Calculated properties

DFT (r2SCAN) predicts that Sn replacing In (Sn_{In}) (site 1 of 7) in In7N2PAs4 [Imm2, No. 44] (dopant: Sn, 7.14%) (remark: doubtful) has a net spin magnetization integrated over the cell of 0.467 Bohr magnetons and a largest local magnetic moment (spin contribution) of 0.037 Bohr magnetons.
DFT-PBEsol gives a (010)-oriented Mo6WNb3 surface [P2_1/m, No. 11] (6.7 Å thin film) an E_vac − EF of 4.71 eV.
DFT-PBEsol predicts that the (001) surface of WP4 [C2/c] (5.4 Å film) has an E_vac − EF of 5.09 eV.
DFT-PBEsol predicts that a neutral Mn-on-Pt antisite (Mn_{Pt}) (site 3 of 3) in Pt5Mn [C2/m, No. 12] (36-atom host supercell) has a mean density of states in a window of roughly ±0.4 eV centred on EF of 1.021 states/eV per atom, a near-EF spin polarization of 4.08 %, a net spin magnetization integrated over the cell of 3.833 Bohr magnetons and a largest local magnetic moment (spin contribution) of 3.701 Bohr magnetons.
DFT (r2SCAN) predicts that a neutral Zn vacancy (14-fold site) in TaCu2Zn3 [P4/mmm] (24-atom cell) has a mean density of states in a window of roughly ±0.4 eV centred on EF of 0.364 states/eV per atom.
SevenNet-0 (machine-learned potential) predicts that a (010)-oriented SnSi2Ge3 surface [Cmc2_1, No. 36] (hydrogen-terminated film, 10.5 Å thick) has a surface energy γ relative to the bulk crystal and gas-phase H2 of 0.088 J/m².
HISS gives a (001)-oriented PdIrSi2 surface [P2_1/m, No. 11] (12.1 Å thin film) (remark: doubtful: it includes the strain energy of another functional's geometry) a surface formation energy of 2.17 J/m².
DFT (r2SCAN) gives a neutral Sn vacancy (site 3 of 4) in SrY2Sn9 [P4/mmm] (24-atom cell) a mean outward displacement of first-shell atoms from the defect site of -0.072 angstrom and a largest displacement of a host atom of 0.337 angstrom.